First-principles data

Q: What does DFT-PBE give for CrMo₂N₄Nb (space group P2/m) ((100) in-plane biaxial strain of +1.5%)?
A: The longest Cr–neighbour distance in the first coordination sphere is 2.131 Å and the relative change in the (100) interplanar spacing is -0.949 %.

Q: What does DFT (LDA) give for CrHfN₄Ti₂ (space group P2/m) ((001) in-plane biaxial strain of +0.8%)?
A: The longest Cr–neighbour distance in the first coordination sphere is 2.112 Å and the relative change in the (001) interplanar spacing is -0.644 %.

Q: What does PBE+D3(BJ) give for CrO₃ (space group Ama2)?
A: The longest Cr–neighbour distance in the first coordination sphere is 1.756 Å.

Task: estimate the rev-vdW-DF2 result for BrCrS (space group Pmmn) (pressure: 6 GPa).
Answer: longest Cr–neighbour distance in the first coordination sphere 2.457 Å and relative volume change -13.37 %

Q: What does DFT (LDA) give for Cr₃O₈Sn (space group C2/m) ((001) in-plane biaxial strain of +2.25%)?
A: The longest Cr–neighbour distance in the first coordination sphere is 1.955 Å and the relative change in the (001) interplanar spacing is -2.902 %.

Task: estimate the rev-vdW-DF2 result for CrPS₄ (space group C2/m) ((001) in-plane biaxial strain of -2.25%).
Answer: longest Cr–neighbour distance in the first coordination sphere 2.405 Å and relative change in the (001) interplanar spacing 2.093 %

Q: What does DFT-PBEsol give for CrN₅Ti₂Zr₂ (space group Immm) (+1.5% [100] uniaxial strain)?
A: The longest Cr–neighbour distance in the first coordination sphere is 2.178 Å and the average strain perpendicular to the loading direction is -0.368 %.

Q: What does DFT-PBEsol give for CrNaO₂ (space group C2/m) ((001) in-plane biaxial strain of -4.5%)?
A: The longest Cr–neighbour distance in the first coordination sphere is 1.977 Å and the relative change in the (001) interplanar spacing is 2.891 %.